First-principles data

| Crystal | Symmetry | Method | Result | measured |
|---|---|---|---|---|
| Ni7Sc2 | R-3m, no. 166 | DFT-r2SCAN | density 7.24 g/cm³; energy above competing phases 2 meV/atom; cohesive energy 4.87 eV/atom; states at Fermi level 0.75 per eV per atom | - |
| MoN5Si2Ta | P-6m2, no. 187 | DFT-r2SCAN | density 6.98 g/cm³; energy above competing phases 67 meV/atom; cohesive energy 6.30 eV/atom; states at Fermi level 0.09 per eV per atom | - |
| AsPd4Se7 | P21, no. 4 | DFT-r2SCAN | density 6.97 g/cm³; energy above competing phases 30 meV/atom; cohesive energy 3.39 eV/atom; states at Fermi level 0.22 per eV per atom | - |
| B2O4Zn | I-4, no. 82 | r2SCAN+rVV10 | density 4.35 g/cm³; cohesive energy 6.03 eV/atom | B2O4Zn (phase not stated): density 4.2 g/cm³ (single crystal) |
| Ge4Si5O18 | C2 | DFT-r2SCAN | density 3.40 g/cm³; energy above competing phases 37 meV/atom; cohesive energy 5.78 eV/atom | - |
| AsBaGaNaSbSr2Te2 | P21/c, no. 14 | r2SCAN+rVV10 | density 4.78 g/cm³; energy above competing phases 35 meV/atom; cohesive energy 3.67 eV/atom | - |
| Hg3Se16W8 | P-3m1, no. 164 | r2SCAN+rVV10 | density 9.04 g/cm³; energy above competing phases 33 meV/atom; cohesive energy 4.68 eV/atom | - |
| Co3Cr | P63/mmc, no. 194 | OFR2 | density 9.22 g/cm³; states at Fermi level 0.55 per eV per atom | - |
| O5Ti4 | I4/m, no. 87 | r2SCAN+U | density 4.74 g/cm³; energy above competing phases 10 meV/atom | - |
| AsCoV | Pnma, no. 62 | DFT-r2SCAN | density 7.95 g/cm³; energy above competing phases -1 meV/atom; cohesive energy 4.53 eV/atom | - |
| NSnTi2 | P63/mmc, no. 194 | DFT-r2SCAN | density 6.54 g/cm³; energy above competing phases 9 meV/atom; cohesive energy 5.51 eV/atom; states at Fermi level 0.72 per eV per atom | - |
| Cr6O25Sb8 | P-1, no. 2 | r2SCAN+U | density 5.84 g/cm³; energy above competing phases 40 meV/atom | - |
| O24SiSr23 | Pm, no. 6 | DFT-r2SCAN | density 4.89 g/cm³; energy above competing phases 72 meV/atom; cohesive energy 5.28 eV/atom | - |
| KNbTeO6 | Ima2 | DFT-r2SCAN | density 4.31 g/cm³; energy above competing phases -63 meV/atom; cohesive energy 4.99 eV/atom | - |
| GdN4PSi | I-4, no. 82 | DFT-r2SCAN | density 5.28 g/cm³; energy above competing phases 97 meV/atom; cohesive energy 5.71 eV/atom | - |
| AsBa3O4RuSc | P4/nmm, no. 129 | r2SCAN+rVV10 | density 6.21 g/cm³; cohesive energy 5.86 eV/atom; states at Fermi level 0.088 per eV per atom | - |
| CsNb3Sb2Sn | C2/m, no. 12 | r2SCAN+rVV10 | density 6.83 g/cm³; cohesive energy 4.71 eV/atom; states at Fermi level 0.181 per eV per atom | - |
| Ba2Co6Gd2ISi6 | I4/mmm, no. 139 | DFT-r2SCAN | density 6.52 g/cm³; energy above competing phases 13 meV/atom; cohesive energy 4.85 eV/atom; states at Fermi level 0.30 per eV per atom | - |
| ordered ZrSe1.5S1.5 | P21/m, no. 11 | DFT-r2SCAN | density 4.58 g/cm³; energy above competing phases 24 meV/atom; cohesive energy 4.79 eV/atom | - |
| Nb4WSi3 | I4/mcm | DFT-r2SCAN | density 8.46 g/cm³; energy above competing phases -7 meV/atom; cohesive energy 6.60 eV/atom; states at Fermi level 0.53 per eV per atom | - |
| Hf4N4Ti | I4/m, no. 87 | DFT-r2SCAN | density 12.12 g/cm³; energy above competing phases 53 meV/atom; cohesive energy 7.19 eV/atom; states at Fermi level 0.36 per eV per atom | - |
| AsSn2Te | R-3m, no. 166 | r2SCAN+rVV10 | density 6.45 g/cm³; energy above competing phases 28 meV/atom; cohesive energy 3.28 eV/atom; states at Fermi level 0.34 per eV per atom | - |
| LaSc2GaN4 | I-42m | DFT-r2SCAN | density 5.10 g/cm³; cohesive energy 5.57 eV/atom | - |
| OsRe5Zr3 | R-3, no. 148 | DFT-r2SCAN | density 14.93 g/cm³; energy above competing phases 2 meV/atom; cohesive energy 7.41 eV/atom; states at Fermi level 0.76 per eV per atom | - |
| CaCsO4P | I-4, no. 82 | DFT-r2SCAN | density 3.06 g/cm³; energy above competing phases 106 meV/atom; cohesive energy 5.24 eV/atom | - |
| Ce5Si4 | P6/mmm, no. 191 | DFT-r2SCAN | density 6.08 g/cm³; energy above competing phases 29 meV/atom; cohesive energy 4.96 eV/atom; states at Fermi level 1.33 per eV per atom | Ce5Si4 (P41212): density 5.707 g/cm³ (X-ray) |
| B4BaO7 | Pmn21, no. 31 | DFT-r2SCAN | density 4.56 g/cm³; energy above competing phases -13 meV/atom; cohesive energy 6.70 eV/atom | B4BaO7 (monoclinic, P21/c): density 3.57 g/cm³ (single crystal) |
| AsCs8GeO35TaTi11Zr3 | P1, no. 1 | DFT-r2SCAN | density 4.25 g/cm³; energy above competing phases 41 meV/atom; cohesive energy 6.12 eV/atom | - |
| Hg4N6Zr9 | R-3m, no. 166 | DFT-r2SCAN | density 9.45 g/cm³; energy above competing phases 43 meV/atom; cohesive energy 5.60 eV/atom; states at Fermi level 0.55 per eV per atom | - |
| Li3Ni2O6Ti | C2, no. 5 | r2SCAN+U | density 4.44 g/cm³; energy above competing phases 25 meV/atom | - |
| O8V7 | Cm, no. 8 | r2SCAN+U | density 5.23 g/cm³; energy above competing phases 25 meV/atom; states at Fermi level 0.31 per eV per atom | - |
| CuSi | Cmcm, no. 63 | DFT-r2SCAN | density 5.52 g/cm³; cohesive energy 4.11 eV/atom; states at Fermi level 0.249 per eV per atom | - |